Calculated properties

[HSE06+SOC] BaSrZnAs2 (Cmc21), n-type carriers: maximum power factor divided by relaxation time at 300 K = 5.2 ×10¹⁰ W/(m K² s), maximum power factor divided by relaxation time at 600 K = 13 ×10¹⁰ W/(m K² s), maximum power factor divided by relaxation time at 900 K = 20 ×10¹⁰ W/(m K² s)
[HSE06+SOC] ordered Hg0.2Cd0.8S (R3m), n-type carriers: maximum power factor divided by relaxation time at 300 K = 1.5 ×10¹⁰ W/(m K² s), maximum power factor divided by relaxation time at 600 K = 4.1 ×10¹⁰ W/(m K² s), maximum power factor divided by relaxation time at 900 K = 7.0 ×10¹⁰ W/(m K² s)